Simulation summary

## Hg2InCl (Cmcm)
r²SCAN+rVV10 results
average Bader volume per Hg atom: 26.9 Å3
average Bader volume per In atom: 24.5 Å3
average Bader volume per Cl atom: 28.5 Å3

## CaPd2P2 (P4/mmm, #123)
r²SCAN results
average Bader volume per Ca atom: 12.9 Å3
average Bader volume per Pd atom: 17.9 Å3
average Bader volume per P atom: 17.8 Å3